Calculated properties

Ti2Cu3Ag3 (P21/m), 2 + 2 superlattice by r²SCAN → N(E) within ~0.4 eV of E<sub>F</sub> 0.649 states/eV per atom
tetragonal Ga1 Pt1 Si1 (P4/nmm) by SevenNet-l3i5 (machine-learned potential) → E<sub>f</sub> -0.55 eV atom⁻¹